Calculated properties

Neutral neon in an interstitial position (Ne_i) in rhombohedral barium gold silicide (BaAu6Si8) (R-3, no. 148) (30-atom cell) was studied in r²SCAN, where its largest displacement of a host atom equals 0.625 angstrom. Within r²SCAN, a neutral N interstitial in HfZrTi4N6 (P3m1) (48-atom cell) is found to have a largest displacement of a host atom of 0.664 angstrom. Within r²SCAN, neutral hydrogen in an interstitial position (H_i) in trigonal cesium rubidium mercury fluoride (CsRbHgF6) (P3m1, no. 156) (27-atom cell) is found to have a largest displacement of a host atom of 0.702 angstrom. Within r²SCAN, the neutral aluminum vacancy (VAl) (next to 2 Al) in monoclinic intermetallic Ca5Al4 (C2/m, no. 12) (36-atom cell) is found to have a largest displacement of a host atom of 1.009 angstrom. Neutral oxygen in an interstitial position (O_i) in cubic intermetallic VIr7 (Fm-3m, no. 225) (32-atom cell) was studied in r²SCAN, where its largest displacement of a host atom equals 0.278 angstrom. Within GGA-PBEsol, the neutral oxygen vacancy (VO) (site 2 of 4) in monoclinic O7Si2TiY (C2, no. 5) (33-atom cell) is found to have a largest displacement of a host atom of 0.217 angstrom. Within r²SCAN, the neutral arsenic vacancy (VAs) in triclinic AlAsCa2Ge (P-1, no. 2) (30-atom cell) is found to have a largest displacement of a host atom of 0.361 angstrom. Neutral nitrogen in an interstitial position (N_i) in hexagonal intermetallic Pt2SnBi (P-6m2, no. 187) (32-atom cell) was studied in r²SCAN, where its largest displacement of a host atom equals 0.520 angstrom. Neutral carbon in an interstitial position (C_i) in orthorhombic intermetallic Ba4Ag3Cu (Pmm2, no. 25) (32-atom cell) was studied in r²SCAN, where its largest displacement of a host atom equals 0.563 angstrom. Neutral hydrogen in an interstitial position (H_i) in trigonal cesium lithium mercury fluoride (CsLiHgF6) (P312, no. 149) (27-atom cell) was studied in r²SCAN, where its largest displacement of a host atom equals 2.512 angstrom. Neutral copper in an interstitial position (Cu_i) in rhombohedral rubidium chromium selenide (RbCrSe2) (R3m, no. 160) (28-atom cell) was studied in r²SCAN, where its largest displacement of a host atom equals 0.147 angstrom. Within r²SCAN, a neutral C interstitial in SrRu2BGe2 (P4/mmm) (24-atom cell) is found to have a largest displacement of a host atom of 0.342 angstrom.